First-principles data

Task: estimate the rev-vdW-DF2 result for In3GaTeSe3 (Pm, no. 6) (Pm order with 28% unlike pairs).
Answer: configurational energy relative to the ordered Pm structure containing 39% unlike pairs -0.367 meV per atom